With HSE06 ΔSCF on r2SCAN+rVV10 geometries, we obtain for a surface In atom (bonded to 4 O, and to Cl of the adsorbate; 1.2 Å below the adsorbate-free surface's top heavy atom) beside intact adsorbed MoO2Cl2 on bare amorphous InGaZnO4 substrate (adsorbed at an areal density of 0.86/nm²) (remark: its lab check passed, but had no case like this; one small patch, and a learned potential made the glass; partly dissociated, with a bond stretched by over 18%; at best metastable, as a reacted form is lower) an In 3d5/2 binding energy shift relative to the substrate peak of 0.43 eV.